{"formula": "indium gallium zinc oxide (InGaZnO4)", "sg": "P2/m", "case": "Vac_Ga-Hf_In complex, ordered cations, on the In site with 6 O neighbours (mean 2.19 Å), spin 0 μB at q = +2 and 1 μB at q = +1, metastable configuration at q = +2 and +1", "xc": "HISS", "remark": "the same atoms are lower as another defect; the spin is unsure; may be a broken-symmetry spin state; an unsure charge correction; from an extrapolated curve; such barriers missed their lab check, and real ones can be far lower", "classical barrier to electron trapping by the defect in charge state +2, from configuration-coordinate curves [eV]": 0.32, "classical barrier for hole capture at charge state +1 (configuration-coordinate diagram) [eV]": 0.00}
{"formula": "hafnium(IV) oxide (HfO2)", "sg": "Pca21", "case": "point defect Si_Hf, total magnetic moment 1 μB for q = +1 and 0 μB for q = 0", "xc": "HISS", "remark": "the carrier changes its orbital on the way; from an extrapolated curve; such barriers missed their lab check, and real ones can be far lower", "classical barrier for hole capture at charge state 0 (configuration-coordinate diagram) [eV]": 0.03}
{"formula": "alpha-aluminum(III) oxide", "sg": "R-3c", "case": "Vac_O-Vac_O complex, total magnetic moment 1 μB for q = -1 and 0 μB for q = -2", "xc": "DD-r²SCAN", "remark": "such barriers missed their lab check, and real ones can be far lower", "classical barrier to electron trapping by the defect in charge state -1, from configuration-coordinate curves [eV]": 0.01, "non-radiative electron-capture barrier by Marcus theory, starting from charge state -1 [eV]": 0.01}
{"formula": "anatase titanium(IV) oxide", "sg": "I41/amd", "case": "point defect Mn_Ti, total magnetic moment 3 μB for q = 0 and 4 μB for q = -1", "xc": "DD-r²SCAN", "remark": "the host also self-traps holes; such barriers missed their lab check, and real ones can be far lower", "classical barrier for hole capture at charge state -1 (configuration-coordinate diagram) [eV]": 0.53, "Eb (Marcus), hole capture, q = -1 [eV]": 0.44}
{"formula": "diamond cubic Si", "sg": "Fd-3m", "case": "S on Si's site next to Sb on Si's site, net spin 0 μB at charge +1 and 1 μB at charge 0", "xc": "HISS", "remark": "it has rearranged away from the named sites; depends on the cell's size; from an extrapolated curve; such barriers missed their lab check, and real ones can be far lower", "classical barrier to electron trapping by the defect in charge state +1, from configuration-coordinate curves [eV]": 0.01}
{"formula": "hafnium zirconate (HfZrO4)", "sg": "Pc", "case": "point defect F_O, on the O sublattice with 1 Hf and 2 Zr neighbours, average bond length 2.11 Å, total magnetization 0 μB for q = +1 and 1 μB for q = 0, in a metastable structure at q = +1", "xc": "r2SCAN", "remark": "from an extrapolated curve; such barriers missed their lab check, and real ones can be far lower", "classical barrier to electron trapping by the defect in charge state +1, from configuration-coordinate curves [eV]": 0.12, "non-radiative electron-capture barrier by Marcus theory, starting from charge state +1 [eV]": 0.14}
{"formula": "gallium mononitride (GaN)", "case": "N_i-As_N complex, total magnetic moment 1 μB for q = 0 and 0 μB for q = -1", "xc": "r2SCAN", "remark": "the pair isn't bound at some charges; from an extrapolated curve; such barriers missed their lab check, and real ones can be far lower", "classical barrier for hole capture at charge state -1 (configuration-coordinate diagram) [eV]": 1.66}
{"formula": "cubic BN", "case": "zinc replacing boron, spin state with total moment 2 μB for defect charge +1 and 1 μB for defect charge 0", "xc": "HISS", "remark": "such barriers missed their lab check, and real ones can be far lower", "classical barrier for hole capture at charge state 0 (configuration-coordinate diagram) [eV]": 0.01, "Eb (Marcus), hole capture, q = 0 [eV]": 0.02}
{"formula": "monoclinic zirconium(IV) oxide", "case": "point defect Se_O, 3-coordinate O site, mean O–Zr bond length 2.09 Å, spin-only moments 0 μB (charge +2) and 1 μB (charge +1), charge +2 in a higher-lying local minimum", "xc": "HSE06", "remark": "it has rearranged away from the named sites; one charge is never the lowest (negative U); the host also self-traps holes; such barriers missed their lab check, and real ones can be far lower", "classical barrier for hole capture at charge state +1 (configuration-coordinate diagram) [eV]": 0.13, "Eb (Marcus), hole capture, q = +1 [eV]": 0.08}
{"formula": "4H-SiC", "sg": "P63mc", "case": "C on Si's site next to Cl on C's site, on the hexagonal site of C and the quasi-cubic site of Si, net spin 1 μB at charge +2 and 0 μB at charge +1, in a metastable form at charge +2", "xc": "HISS", "remark": "such barriers missed their lab check, and real ones can be far lower", "classical barrier for hole capture at charge state +1 (configuration-coordinate diagram) [eV]": 0.61, "Eb (Marcus), hole capture, q = +1 [eV]": 1.13}
{"formula": "wurtzite BeO", "sg": "P63mc", "case": "F on O's site, net spin 0 μB at charge -1 and 1 μB at charge -2", "xc": "DD-r²SCAN", "remark": "one charge is never the lowest (negative U); such barriers missed their lab check, and real ones can be far lower", "classical barrier to electron trapping by the defect in charge state -1, from configuration-coordinate curves [eV]": 0.10, "non-radiative electron-capture barrier by Marcus theory, starting from charge state -1 [eV]": 0.09}
{"formula": "β-Ga2O3", "sg": "C2/m", "case": "C on O's site next to interstitial H, on the O site with 3 Ga neighbours at a mean 1.91 Å, net spin 0 μB at charge +3 and 1 μB at charge +2, in a metastable form at charge +3", "xc": "HSE06", "remark": "it has rearranged away from the named sites; one charge is never the lowest (negative U); from an extrapolated curve; such barriers missed their lab check, and real ones can be far lower", "classical barrier to electron trapping by the defect in charge state +3, from configuration-coordinate curves [eV]": 0.10}
{"formula": "tetragonal rutile tin(IV) oxide", "case": "point defect Ir_Sn, total magnetic moment 1 μB for q = +2 and 2 μB for q = +1", "xc": "r2SCAN", "remark": "one charge would lose its carrier to a band; such barriers missed their lab check, and real ones can be far lower", "classical barrier to electron trapping by the defect in charge state +2, from configuration-coordinate curves [eV]": 0.65, "classical barrier for hole capture at charge state +1 (configuration-coordinate diagram) [eV]": 0.26}
{"formula": "zinc monoxide (ZnO)", "case": "Vac_Zn-F_O complex, total magnetic moment 2 μB for q = +1 and 1 μB for q = 0", "xc": "DD-r²SCAN", "remark": "the carrier changes its orbital on the way; from an extrapolated curve; such barriers missed their lab check, and real ones can be far lower", "classical barrier to electron trapping by the defect in charge state +1, from configuration-coordinate curves [eV]": 0.53, "classical barrier for hole capture at charge state 0 (configuration-coordinate diagram) [eV]": 0.00}
{"formula": "gallium monoarsenide (GaAs)", "case": "point defect Au_Ga, total magnetic moment 1 μB for q = -1 and 0 μB for q = -2", "xc": "HISS", "remark": "from an extrapolated curve; such barriers missed their lab check, and real ones can be far lower", "classical barrier for hole capture at charge state -2 (configuration-coordinate diagram) [eV]": 1.00}
{"formula": "bixbyite In2O3", "sg": "Ia-3", "case": "Zn on In's site next to interstitial H, on the In site with 6 O neighbours at a mean 2.19 Å, net spin 1 μB at charge +1 and 0 μB at charge 0, in a metastable form at charge 0", "xc": "HISS", "remark": "the carrier changes its orbital on the way; the host also self-traps holes; from an extrapolated curve; such barriers missed their lab check, and real ones can be far lower", "classical barrier for hole capture at charge state 0 (configuration-coordinate diagram) [eV]": 0.01}